formula & space group & case & functional & remark & result \\
\hline
α-Al2O3 & R-3c & interstitial Ta, charge -1, spin 1, about C1 symmetry, nucleus: O with 4 Al at 1.82 to 2.14 Å, 3.23 Å from the atom with the most spin & DD-PBE0 on HSE06 geometries & this charge is never the stable one; the ground state is unsure & isotropic ¹⁷O HFCC -21.9 MHz; uniaxial hyperfine constant b of the oxygen-17 nucleus (A∥ = a + 2b) -2.34 MHz; eQV_zz/h at the ¹⁷O nucleus 2.45 MHz; integrated spin magnetization in the atom's Voronoi volume 0.051 electrons \\
homogeneous gas reaction in which PtF$_6$ and SiCl$_4$ swap ligands to yield PtClF$_5$ and SiCl$_3$F & - & - & ωB97X-D3(BJ) & - & Pt–F bond distance (reacting bond, first reactant) 1.82 Å; Mayer bond order of the reacting Pt-F bond in the first reactant 0.93; Hirshfeld stockholder charge of the first reactant's platinum atom 1.05 e; Si–Cl interatomic distance for the bond undergoing reaction in the second reactant 2.02 Å; MBO(Si–Cl) for the reacting bond in the second reactant 1.25; Si Hirshfeld charge (reactant 2) 0.34 e \\
O-modified Cu(111) (1.5 O nm⁻² added to the bare surface) & - & recoil ejection of CuO from the surface, single trajectory, E$_{recoil}$ = 7.744 eV, whole-group kick of CuO (shared ligands counted) outward along the surface normal, 9 Cu-Cu + 2 O-Cu anchoring bonds, Cu depth 1.09 Å below the highest atom, 0.66 nm² cell at 0 K & r2SCAN molecular dynamics & - & instantaneous restoring force experienced by the CuO moiety at time 129.76 fs 1.72 eV/Å; instantaneous restoring force experienced by the CuO moiety at time 176.45 fs 0.39 eV/Å \\
sphalerite SeZn & - & zinc–selenium divacancy (VZn–VSe), charge 0, atom: Se with 3 Zn at 2.38 to 2.40 Å, 2.3 Å from the defect & PBEsol ΔSCF on r2SCAN geometries & such values missed their lab check, which had only other elements & Se 3d binding energy shift with respect to the pristine bulk -0.69 eV \\
hydrogenated amorphous silicon carbonitride (SiCN:H) with 21% H (modelled as Si46N32C26H28) & - & reaction Si-H + HCl → Si-Cl + H2 of one molecule with one Si-H bond, at one 1.49 Å bond picked for a low transition state, with the attacked Si bonded to 1 H and 3 C, and the leaving H to 1 Si, before the molecule comes & r2SCAN+rVV10 & the glass is a bond-switching model & q$_{Bader}$(attacked Si) 2.72 e; Bader charge q(H) of the leaving atom -0.67 e \\
β-Si$_3$N$_4$(0001) termination carrying 6.0 NH$_2$ + 6.0 NH per nm² & - & C atom (in a molecule with no bond to the surface; bonded to 3 H and N; one of 4 alike) of intact adsorbed Hf(NEtMe)4, 0.67 nm⁻² coverage & PBEsol ΔSCF on r2SCAN+rVV10 geometries & not checked against measurements & core-level shift of C 1s, referenced to C bonded to 3 H and N in isolated Hf(NEtMe)4, mean of 4 such atoms -1.20 eV \\
reaction Ni(tmeda)Cl2* + H* → Ni(tmeda)Cl* + HCl* on Al-terminated Ni2Al3(10-11) & - & tmeda: tetramethylethylenediamine & r2SCAN+rVV10//rev-vdW-DF2 & the same calculation in rev-vdW-DF2 missed its lab check; the path may rise further; only an estimate, as no saddle converged & activation energy relative to the separately adsorbed reactants 3.18 eV \\
cubic Y2O3 & Ia-3 & Hf on Y's site, on the Y site with 6 O neighbours at a mean 2.28 Å, net spin 0 μB at charge +1 and 1 μB at charge 0, in a metastable form at charge +1 & DD-r2SCAN & such values missed their lab check & Franck–Condon shift d$_{FC}$ in charge state +1, from the geometry of charge state 0 1.40 eV; HR factor, q = +1, starting at the q = 0 geometry 36; effective phonon energy ħΩ in charge state +1, along the +1/0 configuration coordinate 34 meV; effective phonon energy ħΩ in charge state 0, along the +1/0 configuration coordinate 34 meV \\
clean wurtzite ZnO(10$\bar{1}$0) & - & surface Zn atom (bonded to 2 O, and to Cl of the adsorbate; 0.1 Å above the adsorbate-free surface's top heavy atom) beside the adsorbed product of the step TiCl3* → TiCl2* + Cl* (earlier: TiCl4 dissociates at its bond to Cl), 0.75 nm⁻² coverage & r2SCAN ΔSCF on r2SCAN+rVV10 geometries & its lab check passed, but had no case like this; its calibration, in a metal, may not carry over; the product may have lower forms & Zn 2p3/2 binding energy (referenced to the vacuum level of the adsorbate-free surface, calibrated to one measured line) 1027.63 eV \\
antipolar o-Hf$_{0.5}$Zr$_{0.5}$O$_2$ (Pbca) & - & epitaxial constraint: polar phase (011), biaxial strain -3%, orientation of lowest energy for this phase, 1 SQS, Hf$_{16}$Zr$_{16}$O$_{64}$ & HSE06 on r2SCAN+rVV10 geometries & not checked against measurements & highest occupied state relative to that of the polar Pca2_1 film (anion alignment) -0.14 eV; ΔE$_C$ relative to the polar Pca21 film (aligned at the anions) -0.10 eV \\
interstitial S atom beneath the Ta(110) surface & - & S: 1.6 at./nm², strongest-binding site 2.15–4.3 Å deep & rev-vdW-DF2 & - & z(S) − z(top atoms of clean surface) -3.34 Å; shortest d(S–Ta) 2.25 Å; S Bader charge -1.50 e \\
α-quartz SiO$_2$(0001) slab with a geminal hydroxyl coverage of 9.7 OH/nm² & - & ordered monolayer of the silanetriol C7H10O3Si (O-H* + R-Si(OH)3 → O-Si(OH)2R* + H2O, R = benzyl) & BEEF-vdW on rev-vdW-DF2 geometries & not checked against measurements; the silanes aren't cross-linked; a small difference, which magnifies errors; at one density or more, includes a rearrangement of the surface & incremental reaction energy per added molecule (3.25 → 4.87 nm⁻², negative if exothermic) 0.2 eV \\
a single Co adatom on two layers of pseudomorphic Ru on Ir(111) & - & - & r2SCAN+rVV10 & not checked against measurements; the added element's arrangement is assumed & hopping barrier along the easiest diffusion direction 0.253 eV \\
amorphous InGaZnO_x (In/Ga/Zn molar ratio 2/3/1) & - & O atom (neighbours Ga at 1.94 Å (which has 4 O), Ga at 2.00 Å (4 O), In at 2.16 Å (6 O), In at 2.52 Å (6 O); 1.98 Å from the defect) at an O vacancy (charge 0; the missing O was bonded to 1 In and 2 Ga; nearest metals In at 1.6 Å, Ga at 1.8 Å, Ga at 2.1 Å, In at 2.9 Å and In at 3.6 Å), broadened by 1 eV, energy scale aligned to the experimental peak of ZnO & r2SCAN with a full core hole & such values missed their lab check; a learned potential made the glass & O K-edge onset energy (σ = 0.25 Mb) 531.92 eV; intensity-weighted mean energy of the O K-edge absorption (528–548 eV) 538.48 eV; O K-edge XAS peak position (1st of 4 peaks) 533.6 eV; O K-edge XAS peak position (peak 2 of 4) 537.1 eV; position of the 3rd of 4 oxygen K-edge X-ray absorption peaks 543.2 eV; energy of the 4th of 4 peaks in the oxygen K-edge X-ray absorption spectrum 546.9 eV \\
polar orthorhombic (Pca21) HfO2 with Sc on 6.25% of the cation sites and P on 6.25% of the cation sites & - & stress-free, one quasi-random Hf28Sc2P2O64 cell, uniform polarization reversal with oxygen crossing the cation planes, through Pbcm & LDA & the same calculation in r2SCAN+rVV10 missed its lab check; real films switch at far lower fields & intrinsic coercive field from the maximum slope of the switching path, forward 29.6 MV/cm; intrinsic E$_c$ from the steepest slope of the path (backward) 38.9 MV/cm \\
substitutional F at the S site in a freestanding 2H-WS$_2$ monolayer under a tensile biaxial strain of 2% & - & - & dielectric-dependent range-separated hybrid r2SCAN & a charge is only barely stable; such values missed their lab check & (0/−1) thermodynamic transition level above the valence band edge 2.40 eV; (0/−1) thermodynamic transition level below the conduction band edge 0.02 eV; ε(0/-1) − E$_{vac}$ -3.92 eV \\
amorphous InGaZnO_x (In/Ga/Zn molar ratio 1/4/1) & - & O atom (neighbours Ga at 1.81 Å (which has 4 O), Ga at 1.82 Å (4 O), Zn at 2.03 Å (5 O)), quenched sample no. 3, free of defects, convolved with a 1 eV broadening function, energies calibrated on the observed peak of ZnO & r2SCAN with a full core hole & not checked against measurements; a learned potential made the glass & σ$_{peak}$ (O K-edge absorption, 1st of 3 peaks) 1.17 Mb; O K-edge absorption cross section at the 2nd of 3 peaks 0.71 Mb; σ$_{peak}$ (O K-edge XAS, peak 3 of 3) 0.43 Mb \\
reaction Ru(cod)(CO)3* → Ru(cyclo[CCH2CH2CHCHCH2CH2CH])(CO)3* + H* on Ru(0001) precovered with 7.5 NH per nm² & - & 1.59 nm² cell, cod: 1,5-cyclooctadiene & harmonic transition-state theory on RPBE//rev-vdW-DF2 & it may split as it lands; the layer has a lower arrangement that the search missed; the barrier may be too high, as the path starts above the reactants' lowest state; the saddle has no imaginary mode on a rigid slab; may be too fast, as any rise to the separated fragments isn't counted; the reactant is unbound in this method, so this means little & log10 of the rate constant of the forward reaction in s⁻¹ at 200 °C 0.3; log10 of the rate constant of the forward reaction in s⁻¹ at 300 °C 2.5; log10 of the rate constant of the forward reaction in s⁻¹ at 400 °C 4.0 \\
Be atom inserted into amorphous W$_{50}$Si$_{20}$N$_{30}$ & - & relaxation started from the biggest holes in the network, averaged over sites & r2SCAN & not checked against measurements; a learned potential made the glass & E$_{sol}$ vs. bulk Be -0.37 eV \\
C & Fd-3m & Mg on C's site, net spin 1 μB at charge -1 and 0 μB at charge -2 & DD-r2SCAN & such values missed their lab check & luminescence band width at 0 K for capture of an electron by the defect with charge -1 0.30 eV; emission linewidth at 0 K for hole capture by the -2 charge state 0.28 eV \\
dangling bond of O3≡Si• type near the SiO$_2$/Si$_{0.5}$Ge$_{0.5}$(001) interface (Si$_{0.5}$Ge$_{0.5}$ strained to Si) & - & 3.6 Å into the amorphous SiO2 from interface 2, total charge 0, reaction: Si-H + H2O → Si-OH + H2 & r2SCAN + transition-state theory with a kT/h prefactor & one path at one site in one model; an end point may not be fully relaxed; the products have a lower arrangement; not checked against measurements & decadic logarithm of the ZPVE-corrected rate constant of the reverse reaction in s⁻¹ at 125 °C -12.6; decadic logarithm of the ZPVE-corrected rate constant of the reverse reaction in s⁻¹ at 400 °C -2.0 \\
monolayer of MoS2, then modified (S replaced by 2 O: 2.9 per nm²) & - & recoil ejection of S from the surface, single recoil event of 7.75 eV, S knocked outward at 0° to the surface normal, starting 2.17 Å below the highest atom, 4 S-Mo bonds to the substrate, 1.40 nm² supercell at 0 K & r2SCAN molecular dynamics & - & S rise (t = 8.1 fs) 0.54 Å; S rise (t = 17.57 fs) 1.06 Å; S rise (t = 27.66 fs) 1.50 Å; S rise (t = 43.21 fs) 2.03 Å; S rise (t = 61.12 fs) 2.53 Å; S rise (t = 82.12 fs) 3.03 Å \\
amorphous InGaZnO_x (In/Ga/Zn molar ratio 5/1/6) & - & O atom (bonded to 2 In and 2 Zn; 3.49 Å from the defect) at interstitial H (charge +1; as a hydroxyl; nearest metals In at 2.6 Å, In at 2.6 Å, Zn at 2.7 Å, Zn at 2.7 Å and In at 3.0 Å) & LAK on r2SCAN geometries & such values missed their lab check; a learned potential made the glass & ¹⁷O quadrupole coupling C_Q (eQV_zz/h) -2.71 MHz \\
AlH$_2$(acac)(ads) → AlH$_2$(ads) + acac(ads) on Co(0001) & - & acac: acetylacetonate & r2SCAN+rVV10//rev-vdW-DF2 & the same calculation in rev-vdW-DF2 missed its lab check; the path may rise further; only an estimate, as no saddle converged; a reactant or product has no intact minimum & transition-state energy relative to the adsorbed reactant 0.75 eV; E$_a$,app (from the gas-phase reactant) -1.27 eV \\